Task: estimate the DFT-PBEsol result for hexagonal WSi2 (P6222) (-0.5% uniaxial strain along [1-100]).
Answer: energy difference ΔE with respect to the unstrained lattice 0.423 meV per atom and stress along the uniaxial loading direction (positive for tension) -2.051 GPa